Q: What does HSE give for tetragonal Y₃Fe₂B₂N₃ (100) (I4/mmm, No. 139) (6.8 Å thick film)?
A: The net spin moment is 0.5 μB/atom.

Q: What does TM give for tetragonal Ir₁₂CoNi₂ (I4/m, No. 87)?
A: The net spin moment is 0.2 μB/atom.

Q: What does GGA-PBEsol give for tetragonal RuNi₂Pt₂Pd (I-4m2, No. 119)?
A: The net spin moment is 0.1 μB/atom.

Task: estimate the GGA-PBEsol result for monoclinic Fe₅Pt₅Pd₂ (100) (C2/m, No. 12) (6.0 Å thick film).
Answer: net spin moment 1.5 μB/atom

Task: estimate the r²SCAN result for the (100) surface of Ir2NiO6 (P42/mnm) (6.6 Å film).
Answer: net spin moment 0.3 μB/atom

Task: estimate the BLYP result for the (11-20) surface of PdNiF2 (R-3m) (4.3 Å film).
Answer: net spin moment 0.5 μB/atom

Task: estimate the r²SCAN result for rhombohedral PdNiF₆ (11-20) (R-3, No. 148) (12.3 Å thick film).
Answer: net spin moment 0.2 μB/atom

Q: What does GGA-PBEsol give for tetragonal Zr₂CrZn (110) (P4/mmm, No. 123) (9.2 Å thick film)?
A: The net spin moment is 0.3 μB/atom.

Task: estimate the GGA-PBEsol result for Mn8FeCoPt6 (Fmmm) (remark: not the ground state).
Answer: net spin moment 2.1 μB/atom

Task: estimate the GGA-PBEsol result for the (110) surface of Cs2NaTiCl6 (Fm-3m) (14.6 Å film).
Answer: net spin moment 0.1 μB/atom

Task: estimate the HISS result for orthorhombic Fe₅Al₆ (001) (Immm, No. 71) (5.9 Å thick film).
Answer: net spin moment 1.2 μB/atom

Task: estimate the r²SCAN result for tetragonal Fe₅Co₃ (100) (I4/mmm, No. 139) (7.9 Å thick film).
Answer: net spin moment 2.4 μB/atom

Task: estimate the r²SCAN result for orthorhombic SrFe₂NAs (100) (Cmcm, No. 63) (5.8 Å thick film).
Answer: net spin moment 1.1 μB/atom

Task: estimate the PBEsol+SOC result for hexagonal URhIn (10-10) (P-62m, No. 189) (6.2 Å thick film) (remark: doubtful: differences from other cells or methods may come from unequal k-meshes, smearings or other settings).
Answer: net spin moment 0.6 μB/atom

Task: estimate the GGA-PBEsol result for monoclinic TiCo₈ (C2/m, No. 12).
Answer: net spin moment 1.2 μB/atom

Task: estimate the AM05 result for the (110) surface of TaNb2Mn3 (P4/mmm) (6.4 Å film).
Answer: net spin moment 0.5 μB/atom

Task: estimate the r²SCAN+rVV10 result for orthorhombic Mn₄OsGe (Cmmm, No. 65).
Answer: net spin moment 2.3 μB/atom

Q: What does MS1 give for Ta2Cr2MoFe (C2/m)?
A: The net spin moment is 0.5 μB/atom.

Q: What does HSE give for U4SbPN4 (Cmmm)?
A: The net spin moment is 0.6 μB/atom.

Q: What does PBEsol+SOC give for the (100) surface of Fe3Ir (Pmmn) (4.0 Å film)?
A: The net spin moment is 1.8 μB/atom.

Task: estimate the LDA+SOC result for full-Heusler CrCo₂Ge (110) (4.0 Å thick film).
Answer: net spin moment 0.5 μB/atom

Q: What does HSE give for orthorhombic Mn₆Co₅Pt (Immm, No. 71)?
A: The net spin moment is 2.5 μB/atom.

Task: estimate the GGA-PBEsol result for tetragonal GdAu₂Si₂ (100) (I4/mmm, No. 139) (6.3 Å thick film).
Answer: net spin moment 1.4 μB/atom

Q: What does HSE give for monoclinic MgMnBi₂S₄Cl₂ (010) (C2/m, No. 12) (7.7 Å thick film) (remark: not the ground state)?
A: The net spin moment is 0.5 μB/atom.

Q: What does GGA-PBEsol give for tetragonal MnCo₅ (101) (P4/mmm, No. 123) (4.7 Å thick film)?
A: The net spin moment is 2.0 μB/atom.

Q: What does DFT-LDA give for tetragonal CeSbTe (001) (P4/nmm, No. 129) (9.0 Å thick film)?
A: The net spin moment is 0.2 μB/atom.

Q: What does HISS give for tetragonal RuNbO₄ (I4₁md, No. 109)?
A: The net spin moment is 0.2 μB/atom.

Q: What does GGA-PBEsol give for cotunnite-type EuCl₂ (010) (8.8 Å thick film)?
A: The net spin moment is 2.3 μB/atom.

Task: estimate the DFT-LDA result for tetragonal Co₂Cu₂Al (I4/mmm, No. 139).
Answer: net spin moment 0.2 μB/atom

Task: estimate the r²SCAN result for orthorhombic Cu₂NiO₃ (100) (Pmmn, No. 59) (3.9 Å thick film) (remark: not the ground state).
Answer: net spin moment 0.7 μB/atom

Q: What does HISS give for the (010) surface of Mn2Co3Al (Cmmm) (11.9 Å film)?
A: The net spin moment is 2.0 μB/atom.

Q: What does GGA-PBEsol give for tetragonal Co₂CuAl₂ (110) (I4/mmm, No. 139) (8.0 Å thick film)?
A: The net spin moment is 0.4 μB/atom.